Li2CoSiO4 in I-42m, gap: HSE06, wavelength: 589, thickness: 500 | an independent-particle absorption spectrum (r2SCAN+U, shifted to HSE06's gap) | Abbe's number: 47.2
K2AuSb in Cmcm | PBE | density ρ: 4.70 g/cm3 | signed distance to the hull of all other phases (positive above): -45 meV atom⁻¹ | cohesive energy per atom: 2.39 eV atom⁻¹